rigid-ion Morse (force field) run on Mg3ZnO4 in R-3m finished: elastic constant C44 = 100.4 GPa, ν (Hill average) = 0.251, polycrystalline longitudinal elastic wave velocity vl = 8.355 km/s, transverse elastic wave velocity in the polycrystal = 4.818 km/s, θD from elastic constants = 754.5 K
GFN1-xTB (tight binding) run on 2H-InAs finished: elastic constant C44 = 11.30 GPa, ν (Hill average) = 0.373, empirically estimated Vickers hardness = 2.216 GPa, polycrystalline longitudinal elastic wave velocity vl = 3.600 km/s, transverse elastic wave velocity in the polycrystal = 1.618 km/s, θD from elastic constants = 178.7 K; vs measured: InAs (F-43m): Poisson's ratio 0.3, Knoop hardness 381 kgf/mm² (300 K), longitudinal speed of sound 4.2 km/s, transverse speed of sound 2.35 km/s; InAs (zinc blende, F-43m): Debye temperature 247 K
SevenNet-0 (machine-learned potential) run on TaNbMoP3 in R3 finished: elastic constant C44 = 94.88 GPa, ν (Hill average) = 0.328, polycrystalline longitudinal elastic wave velocity vl = 5.855 km/s, transverse elastic wave velocity in the polycrystal = 2.961 km/s, θD from elastic constants = 396.1 K
PBE+D3(BJ) run on ZrSe2 in P-3m1 finished: elastic constant C44 = 15.36 GPa, ν (Hill average) = 0.196
rigid-ion Morse (force field) run on Mg2TiGeO6 in R3 finished: elastic constant C44 = 59.87 GPa, ν (Hill average) = 0.292, polycrystalline longitudinal elastic wave velocity vl = 8.190 km/s, transverse elastic wave velocity in the polycrystal = 4.437 km/s, θD from elastic constants = 678.7 K
PBEsol run on TlPbBr3 in Pm-3m finished: elastic constant C44 = 1.57 GPa, ν (Hill average) = 0.365
PET-OMAD-S (machine-learned potential) run on ordered Al0.5Sc0.25In0.25N in R3m finished: elastic constant C44 = 109.6 GPa, ν (Hill average) = 0.249, polycrystalline longitudinal elastic wave velocity vl = 8.454 km/s, transverse elastic wave velocity in the polycrystal = 4.887 km/s, θD from elastic constants = 747.7 K
SevenNet-l3i5 (machine-learned potential) run on NaAgNb2O6 in R3 finished: elastic constant C44 = 18.94 GPa, ν (Hill average) = 0.395, polycrystalline longitudinal elastic wave velocity vl = 5.030 km/s, transverse elastic wave velocity in the polycrystal = 2.098 km/s, θD from elastic constants = 302.6 K